Calculated properties

| compound | symmetry | theory | remark | enthalpy of formation [eV per atom] |
|---|---|---|---|---|
| Hf4B3C | Pm-3m, cubic | HSE | doubtful: it includes the strain energy of another functional's geometry | -0.56 |